compound	symmetry	method	result
WRu5	P-62m	MACE-MPA-0 (machine-learned potential)	softest optical mode frequency at q = 0 (negative if unstable) 108.8 cm⁻¹
TaNb3As2Sb2	Cm	PET-MAD-S 1.6 (machine-learned potential)	softest optical mode frequency at q = 0 (negative if unstable) 95.60 cm⁻¹
C2H5F6N2Bi	P2_1/c	rVV10	softest optical mode frequency at q = 0 (negative if unstable) 28.78 cm⁻¹
Sn5Si3	P-4m2	PBEsol	softest optical mode frequency at q = 0 (negative if unstable) 30.50 cm⁻¹
CsPO2	P3_121	PBEsol	softest optical mode frequency at q = 0 (negative if unstable) 33.70 cm⁻¹; average high-frequency dielectric constant 3.044; directionally averaged long-wavelength refractive index 1.745; refractive index difference ne − no 0.037
Na2MgH4	I4/mmm	HSE06	softest optical mode frequency at q = 0 (negative if unstable) 97.74 cm⁻¹
Rb2PdF3Cl	Amm2	PBEsol	softest optical mode frequency at q = 0 (negative if unstable) 68.78 cm⁻¹
Ta4Mo3	I4mm	PET-OMAD-S (machine-learned potential)	softest optical mode frequency at q = 0 (negative if unstable) 58.63 cm⁻¹